First-principles data

Mg3Zn4S6Se (space group #1), neutral vacancy on the Zn sublattice (site 1 of 4), 28-atom cell, from the pure elements by DFT-PBE (remark: doubtful: it includes the strain energy of another functional's geometry) → defect formation energy 4.28 eV
TiMoS2Se2 (space group #187), neutral vacancy on the Se sublattice, 24-atom cell, from the pure elements by DFT-r2SCAN (remark: doubtful: it includes the strain energy of another functional's geometry) → defect formation energy 3.00 eV
Mg2STe (space group #156), neutral vacancy on the S sublattice, 36-atom cell, from the pure elements by DFT-PBEsol → defect formation energy 4.10 eV
Nb2Se3Te (space group P3m1), neutral Te-on-Se antisite (site 2 of 3), under +1% of biaxial strain in the (0001) plane, 24-atom cell, from the pure elements by optB88-vdW (remark: doubtful: it includes the strain energy of another functional's geometry) → defect formation energy 0.80 eV
Sb2Te3, neutral Sb vacancy in a sheet, 35-atom cell, Te-rich by SevenNet-0+D3(BJ) (machine-learned potential) → defect formation energy 0.86 eV
tungsten phosphide (WP) (space group #187), neutral vacancy on the P sublattice, 36-atom cell, W-rich by DFT-PBEsol → defect formation energy 1.91 eV
ScGaAlN3 (space group #44), neutral Ga-on-Al antisite, 30-atom cell, from the pure elements by DFT-PBE → defect formation energy 2.26 eV
silicon (Si) (space group #141), neutral interstitial O atom, under +1% of biaxial strain in the (001) plane, 32-atom cell, from the pure elements by MACE-MPA-0 (machine-learned potential) → defect formation energy -2.45 eV
Pt5AlP (space group #123), neutral Al-on-P antisite, 28-atom cell, from the pure elements by DFT-PBEsol → defect formation energy -0.29 eV
PbCdSSe (space group #160), neutral Se-on-Pb antisite, 28-atom cell, from the pure elements by rVV10 → defect formation energy 1.63 eV
KCaCO3F (space group P-6m2), neutral O vacancy, 28-atom cell, from the pure elements by DFT-PBE → defect formation energy 4.56 eV
Cd3SSeTe (space group #156), neutral interstitial Ar atom, 24-atom cell, from the pure elements by PET-OMAD-S (machine-learned potential) → defect formation energy 2.27 eV
β-germanium(IV) nitride (space group #176), neutral vacancy on the N sublattice (site 2 of 2), 28-atom cell, Ge-rich by MACE-MPA-0 (machine-learned potential) → defect formation energy 1.75 eV
YScInN3 (space group #44), neutral vacancy on the Sc sublattice, 30-atom cell, from the pure elements by DFT-PBEsol (remark: doubtful) → defect formation energy 8.91 eV
cubic BaTiO3 (space group Pm-3m), neutral Ti vacancy, 35-atom cell, from the pure elements by DFT-PBEsol → defect formation energy 14.44 eV
rock-salt TiN (space group Fm-3m), neutral Ti vacancy, 32-atom cell, Ti-rich by DFT-PBE (remark: doubtful: it includes the strain energy of another functional's geometry) → defect formation energy 3.31 eV
Si2GeSn (space group P-4m2), neutral Si-on-Sn antisite, 32-atom cell, from the pure elements by r2SCAN+rVV10 → defect formation energy -0.31 eV
KLaHf2O6 (space group I-42m), neutral O vacancy (4-fold site), 40-atom cell, from the pure elements by DFT (LDA) (remark: doubtful: it includes the strain energy of another functional's geometry) → defect formation energy 7.14 eV
HfSeTe (space group #156), neutral Se-on-Te antisite, 27-atom cell, from the pure elements by rev-vdW-DF2 → defect formation energy -0.76 eV
Hf3S5Te, neutral S vacancy (site 4 of 5) in a sheet, 27-atom cell, from the pure elements by DFT-PBE → defect formation energy 3.76 eV
HfGeZr2S8 (space group #111), neutral vacancy on the Zr sublattice, 24-atom cell, from the pure elements by DFT-PBE → defect formation energy 7.29 eV
CaAgAs (space group #157), neutral vacancy on the Ca sublattice, 27-atom cell, from the pure elements by PET-OMat-S (machine-learned potential) → defect formation energy 3.28 eV
NbWMo2S8 (space group #25), neutral vacancy on the S sublattice (site 1 of 4), 24-atom cell, from the pure elements by SevenNet-l3i5 (machine-learned potential) (remark: doubtful: it includes the strain energy of another functional's geometry) → defect formation energy 2.60 eV
YTiGe (space group P4/nmm), neutral Y vacancy, 24-atom cell, from the pure elements by optB88-vdW (remark: doubtful: it includes the strain energy of another functional's geometry) → defect formation energy 3.32 eV
In6Se5S (space group Cm), neutral Se vacancy (site 3 of 5), 36-atom cell, from the pure elements by PBE+D3 (remark: doubtful: it includes the strain energy of another functional's geometry) → defect formation energy 2.16 eV
MnCuAl4 (space group I422), neutral Al-on-Cu antisite, 24-atom cell, from the pure elements by DFT (LDA) (remark: doubtful: it includes the strain energy of another functional's geometry) → defect formation energy 1.13 eV
Y2GeSiO7 (space group #8), neutral Si-on-Ge antisite, 55-atom cell, from the pure elements by AM05 (remark: doubtful: it includes the strain energy of another functional's geometry) → defect formation energy -3.78 eV
WMo3S8 (space group #187), neutral W-on-Mo antisite (site 1 of 2), 48-atom cell, from the pure elements by PET-OMat-S (machine-learned potential) (remark: doubtful: it includes the strain energy of another functional's geometry) → defect formation energy 0.20 eV
pyrite-type platinum dibismuthide, neutral Bi self-interstitial, 24-atom cell, Bi-rich by DFT-r2SCAN (remark: doubtful: it includes the strain energy of another functional's geometry) → defect formation energy 4.15 eV
TaNbO5 (space group #6), neutral vacancy on the O sublattice (next to 1 Nb and 1 Ta), under +2.4% of biaxial strain in the (001) plane (on the ordered crystal's own axes), 28-atom cell, from the pure elements by DFT-PBE → defect formation energy 5.48 eV
TiSn3S8 (space group R-3m), neutral Ti interstitial, 24-atom cell, from the pure elements by DFT-r2SCAN → defect formation energy -2.22 eV
TiSn3O8 (space group #21), neutral Ti-on-Sn antisite (site 1 of 2), 36-atom cell, from the pure elements by DFT-PBE → defect formation energy -4.12 eV